Computed values

Cr3CAs (Cmcm) was studied in r2SCAN, where its electron occupation of the 3d subshell per chromium atom equals 5.0, its mean energy of the filled chromium 3d states measured from the Fermi level equals -2.54 eV, its electron occupation of the 2p subshell per carbon atom equals 3.4, its mean energy of the filled carbon 2p states measured from the Fermi level equals -4.45 eV, its electron occupation of the 4s subshell per arsenic atom equals 1.5 and its mean energy of the filled arsenic 4s states measured from the Fermi level equals -12.18 eV.

Ca4In2O (I4_1/amd) was studied in r2SCAN, where its electron occupation of the 5s subshell per indium atom equals 1.5, its mean energy of the filled indium 5s states measured from the Fermi level equals -5.85 eV, its electron occupation of the 5p subshell per indium atom equals 3.3, its mean energy of the filled indium 5p states measured from the Fermi level equals -1.89 eV, its electron occupation of the 2p subshell per oxygen atom equals 5.4 and its mean energy of the filled oxygen 2p states measured from the Fermi level equals -5.42 eV.

VFe2Ir (P4/mmm) was studied in r2SCAN, where its electron occupation of the 3d subshell per vanadium atom equals 3.9, its mean energy of the filled vanadium 3d states measured from the Fermi level equals -2.36 eV, its electron occupation of the 3d subshell per iron atom equals 6.7, its mean energy of the filled iron 3d states measured from the Fermi level equals -2.84 eV, its electron occupation of the 5d subshell per iridium atom equals 8.1 and its mean energy of the filled iridium 5d states measured from the Fermi level equals -3.47 eV.

Within r2SCAN+rVV10, C16H28CuN2O10S4 (P-1) is found to have an electron occupation of the 2p subshell per nitrogen atom of 3.3, a centroid of the occupied N 2p PDOS (E_VBM = 0) of -8.50 eV, an electron occupation of the 1s subshell per hydrogen atom of 0.6, a centroid of the occupied H 1s PDOS (E_VBM = 0) of -7.00 eV, an electron occupation of the 3d subshell per copper atom of 9.5 and a centroid of the occupied Cu 3d PDOS (E_VBM = 0) of -3.08 eV.

Within r2SCAN, BaPd4SnAs2 (P4/mmm) is found to have an electron occupation of the 5p subshell per tin atom of 2.6, a mean energy of the filled tin 5p states measured from the Fermi level of -3.66 eV, an electron occupation of the 4s subshell per arsenic atom of 1.7, a mean energy of the filled arsenic 4s states measured from the Fermi level of -11.23 eV, an electron occupation of the 4p subshell per arsenic atom of 3.8 and a mean energy of the filled arsenic 4p states measured from the Fermi level of -3.44 eV.

Ba2Sr6Cu5Co3O24 (P2) was studied in r2SCAN+U, where its electron occupation of the 5p subshell per barium atom equals 5.9, its mean energy of the filled barium 5p states measured from the Fermi level equals -9.77 eV, its electron occupation of the 3d subshell per copper atom equals 8.9, its mean energy of the filled copper 3d states measured from the Fermi level equals -3.45 eV, its electron occupation of the 3d subshell per cobalt atom equals 6.7 and its mean energy of the filled cobalt 3d states measured from the Fermi level equals -5.34 eV.

Within r2SCAN, Sc3IrGa2Al3 (P-62m) is found to have an electron occupation of the 3d subshell per scandium atom of 1.8, a mean energy of the filled scandium 3d states measured from the Fermi level of -1.76 eV, an electron occupation of the 5d subshell per iridium atom of 8.2, a mean energy of the filled iridium 5d states measured from the Fermi level of -2.90 eV, an electron occupation of the 4s subshell per gallium atom of 1.1 and a mean energy of the filled gallium 4s states measured from the Fermi level of -6.65 eV.

Within r2SCAN, Y3Pd2Sn4 (C2/m) is found to have an electron occupation of the 4d subshell per yttrium atom of 2.1, a mean energy of the filled yttrium 4d states measured from the Fermi level of -2.40 eV, an electron occupation of the 4d subshell per palladium atom of 9.3, a mean energy of the filled palladium 4d states measured from the Fermi level of -3.40 eV, an electron occupation of the 5s subshell per tin atom of 1.3 and a mean energy of the filled tin 5s states measured from the Fermi level of -7.89 eV.

Within r2SCAN, Ba2MgAg4Sn3 (P-4m2) is found to have an electron occupation of the 5p subshell per tin atom of 3.6 and a mean energy of the filled tin 5p states measured from the Fermi level of -2.07 eV.

Within r2SCAN+rVV10, C17H12BrN3O6 (P-1) is found to have an electron occupation of the 2p subshell per nitrogen atom of 1.8, a centroid of the occupied N 2p PDOS (E_VBM = 0) of -8.43 eV, an electron occupation of the 4p subshell per bromine atom of 5.0 and a centroid of the occupied Br 4p PDOS (E_VBM = 0) of -2.35 eV.

Tl4Pr3DyS8 (R-3m) was studied in r2SCAN+rVV10, where its electron occupation of the 6s subshell per thallium atom equals 1.9, its centroid of the occupied Tl 6s PDOS (E_VBM = 0) equals -4.50 eV, its electron occupation of the 6p subshell per thallium atom equals 0.9, its electron occupation of the 5d subshell per praseodymium atom equals 1.8, its electron occupation of the 5d subshell per dysprosium atom equals 1.8 and its electron occupation of the 3p subshell per sulfur atom equals 4.7.

BaMg3Ga2 (C2/m) was studied in r2SCAN, where its electron occupation of the 5p subshell per barium atom equals 6.0, its mean energy of the filled barium 5p states measured from the Fermi level equals -13.64 eV, its electron occupation of the 4s subshell per gallium atom equals 1.6, its mean energy of the filled gallium 4s states measured from the Fermi level equals -5.98 eV, its electron occupation of the 4p subshell per gallium atom equals 3.5 and its mean energy of the filled gallium 4p states measured from the Fermi level equals -1.63 eV.